First-principles data

CaGa₆ (#123)
functional: r2SCAN
worst-axis ρ_0λ: 42.9 ×10⁻¹⁶ Ω m²

Zr₆CO₂N₃ (#12)
functional: r2SCAN
worst-axis ρ_0λ: 14.8 ×10⁻¹⁶ Ω m²

FeNi₄Rh₄ (#139)
functional: r2SCAN
worst-axis ρ_0λ: 10.9 ×10⁻¹⁶ Ω m²
degree of spin polarization of the current: 35 %

RhSn₄ (#152)
functional: r2SCAN
worst-axis ρ_0λ: 48.8 ×10⁻¹⁶ Ω m²

TiPtSi (#62)
functional: r2SCAN
worst-axis ρ_0λ: 132 ×10⁻¹⁶ Ω m²

Mg₄GaSi₃ (#25)
functional: r2SCAN
worst-axis ρ_0λ: 23.1 ×10⁻¹⁶ Ω m²

Ru₃Rh (#59)
functional: r2SCAN
worst-axis ρ_0λ: 6.47 ×10⁻¹⁶ Ω m²

Ca₂Ni₄PtAs₃ (#115)
functional: r2SCAN
worst-axis ρ_0λ: 25.0 ×10⁻¹⁶ Ω m²

RhTiTe₄ (#12)
functional: r2SCAN+rVV10
worst-axis ρ_0λ: 165 ×10⁻¹⁶ Ω m²

La₃IrGa₃Si₂ (#189)
functional: r2SCAN
worst-axis ρ_0λ: 48.4 ×10⁻¹⁶ Ω m²

PdGa₈ (#139)
functional: r2SCAN
worst-axis ρ_0λ: 8.54 ×10⁻¹⁶ Ω m²

Ba₂Ag₅Au₁₂ (#166)
functional: r2SCAN
worst-axis ρ_0λ: 26.8 ×10⁻¹⁶ Ω m²

Nb₂MoIn (#123)
functional: r2SCAN
worst-axis ρ_0λ: 17.2 ×10⁻¹⁶ Ω m²

LaIrPt (P-6m2)
functional: r2SCAN
worst-axis ρ_0λ: 97.6 ×10⁻¹⁶ Ω m²

Ca₃Ag₃Sn (#12)
functional: r2SCAN
worst-axis ρ_0λ: 56.7 ×10⁻¹⁶ Ω m²

La₃Rh₄In₇ (#12)
functional: r2SCAN
worst-axis ρ_0λ: 47.8 ×10⁻¹⁶ Ω m²